{"compound": "rhombohedral BaTiO3", "space_group": "R3m", "system": "Ag on Ba's site, in the growth that favours it most, with chemical potentials relative to the elements of 0 eV for Ag and -5.79 eV for Ba", "method": "r2SCAN with HSE06 band edges", "remark": "not checked against measurements", "formation energy at the VBM for charge state +1 [eV]": 1.17, "formation energy at the VBM for charge state -1 [eV]": 3.19, "formation energy (EF = Eg/2) [eV]": 1.21}
{"compound": "bromellite (BeO)", "system": "niobium incorporated on the beryllium sublattice, with the pure elements as reservoirs", "method": "DFT-HSE06", "remark": "a hybrid suits this metal reservoir poorly; not checked against measurements", "formation energy at the VBM for charge state -1 [eV]": 15.77, "formation energy at the VBM for charge state -2 [eV]": 24.16, "formation energy at the VBM for charge state -3 [eV]": 32.58, "formation energy at the VBM for charge state -4 [eV]": 41.64}
{"compound": "2H-MoTe2", "system": "calcium incorporated on the molybdenum sublattice, in the growth that favours it most, with chemical potentials relative to the elements of -3.83 eV for Ca and -0.92 eV for Mo", "method": "r2SCAN+rVV10 with HSE06 band edges", "remark": "not checked against measurements", "formation energy at the VBM for charge state 0 [eV]": 3.89, "formation energy at the VBM for charge state -1 [eV]": 4.07, "formation energy at the VBM for charge state -2 [eV]": 4.93, "formation energy (EF = Eg/2) [eV]": 3.48}
{"compound": "rock-salt PbS", "system": "tantalum incorporated on the lead sublattice, in the growth that favours it most, with chemical potentials relative to the elements of -1.4 eV for Ta and 0 eV for Pb", "method": "r2SCAN+rVV10 with HSE06 band edges", "remark": "not checked against measurements", "formation energy at the VBM for charge state +3 [eV]": -0.58, "formation energy (EF = Eg/2) [eV]": 0.63}
{"compound": "Zn2SnO4", "space_group": "P4122", "system": "Ir on Zn's site, on the 4a site with 6 O neighbours at a mean 2.13 Å, in the growth that favours it most, with chemical potentials relative to the elements of 0 eV for Ir and -1.86 eV for Zn", "method": "r2SCAN with HSE06 band edges + a hydrogenic model with r2SCAN's band mass", "remark": "not checked against measurements", "formation energy at the VBM for charge state 0 [eV]": 1.56}
{"compound": "scandium aluminum nitride (ScAl7N8)", "space_group": "Cm", "system": "bismuth incorporated on the aluminum sublattice, an ordered alloy, on the 2a site with 4 N neighbours at a mean 1.91 Å, in the growth that favours it most, with chemical potentials relative to the elements of 0 eV for Bi and -2.23 eV for Al", "method": "r2SCAN with HSE06 band edges", "remark": "the host itself is unstable; the chemical potentials are unsure; not checked against measurements", "formation energy at the VBM for charge state +2 [eV]": 0.54, "formation energy at the VBM for charge state +1 [eV]": 2.21, "formation energy at the VBM for charge state 0 [eV]": 4.55, "formation energy at the VBM for charge state -1 [eV]": 8.88, "formation energy at the VBM for charge state -2 [eV]": 13.52, "formation energy at the VBM for charge state -3 [eV]": 19.13}
{"compound": "Bi3SbTe6", "space_group": "R-3m", "system": "potassium interstitial, an ordered alloy, in the growth that favours it most, with chemical potentials relative to the elements of -2.13 eV for K", "method": "r2SCAN+rVV10 with HSE06 band edges + a hydrogenic model with r2SCAN's band mass", "remark": "a lower state may be missing; not converged with the cell's size; not checked against measurements", "formation energy at the VBM for charge state 0 [eV]": 1.70}
{"compound": "zinc telluride (ZnTe)", "space_group": "F-43m", "system": "silver interstitial, in the growth that favours it most, with chemical potentials relative to the elements of 0 eV for Ag", "method": "r2SCAN+rVV10 with HSE06 band edges", "remark": "a lower state may be missing; the guest may have taken a host atom's site; not checked against measurements", "formation energy at the VBM for charge state -1 [eV]": 4.14}